Computed values

| crystal | space group | system | method | remark | net magnetization [μ_B/atom] |
|---|---|---|---|---|---|
| TiCoRhSi | Cmme | 1 + 1 superlattice | DFT (PBEsol) | - | 0.0 |
| CrCu<sub>3</sub> | Pm-3m | - | rMS-RPBEl | not the ground state | 1.1 |